Computed values

Q: What does DFT-r2SCAN give for Ba3(BO3)As in #194?
A: The elastic constant C11 is 112 GPa, the elastic constant C12 is 37.4 GPa, the elastic constant C13 is 26.3 GPa, the elastic constant C33 is 60.5 GPa and the elastic constant C44 is 25.1 GPa.

Q: What does DFT-r2SCAN give for RhPdGe2 in #26?
A: The electric field gradient (EFG) V_zz at rhodium nuclei is 3.19 ×10²¹ V/m², the η of the EFG at Rh is 0.35, the electric field gradient (EFG) V_zz at palladium nuclei is 4.28 ×10²¹ V/m², the η of the EFG at Pd is 0.37, the magnitude of e²qQ/h at the Pd site is 68.3 MHz and the highest pure quadrupole resonance frequency of palladium is 20.0 MHz.

Q: What does DFT-r2SCAN give for Ba4Cu3TiO9 in Pm-3n?
A: The bulk/shear modulus ratio is 2.07, the longitudinal elastic wave velocity (v_l) is 5.82 km/s, the shear wave velocity is 3.15 km/s, the average speed of sound is 3.52 km/s, the Debye temperature T_D is 431 K and the minimum lattice thermal conductivity is 1.1 W/mK.

Task: estimate the r2SCAN+rVV10 result for BaAu2P in #119.
Answer: avg. Bader charge (Ba) 1.35 e, avg. Bader charge (Au) -0.50 e and avg. Bader charge (P) -0.34 e